{"compound": "Ba2 O6 Ru1 Ti1", "space_group": "Amm2", "method": "MACE-MPA-0 (machine-learned potential)", "incompressibility [GPa]": 134}
{"compound": "BiSbS3", "system": "sheet", "method": "r2SCAN meta-GGA", "remark": "doubtful", "electron affinity (EA) [eV]": 5.2}
{"compound": "ZrPtGe", "space_group": "F-43m", "method": "DFT (PBE)", "remark": "without LO-TO splitting", "highest phonon wavenumber at q = 0 (without LO–TO splitting) [cm⁻¹]": 202}
{"compound": "Ga1 In1 S3", "space_group": "R32", "system": "-0.8% biaxial strain in the (0001) plane", "method": "SevenNet-l3i5 (machine-learned potential)", "volume per atom [Å³ per atom]": 21}